We ran PBEsol on a neutral Co vacancy in Zr2CoZn in P4/mmm, #123 (cell size N_atoms = 32) and found that its electronic DOS in a window of about ±0.4 eV centered on the Fermi energy is 0.826 states/eV per atom, its spin polarisation in the vicinity of the Fermi level is 3.32 %, its net μ_spin per cell is 0.479 Bohr magnetons and its maximum spin magnetic moment on a single atom is 0.925 Bohr magnetons.
When a neutral Ga vacancy in TiNbGaC in P-3m1, #164 (32-atom simulation cell, with respect to the elemental phases) is calculated with r2SCAN, the formation energy E_f is 2.8 eV.
We ran r2SCAN+rVV10 on Ni3Sb2As2 in P21/c and found that its ΔEf is -0.2 eV atom⁻¹.
When CsAgRuBr3Cl3 in P1, #1 is calculated with PBEsol, the maximum spin magnetic moment on a single atom is 1.168 Bohr magnetons and the ΔH_mix relative to CsAgRuCl6 (P312) and CsAgRuBr6 (P312) is -1.042 meV/atom.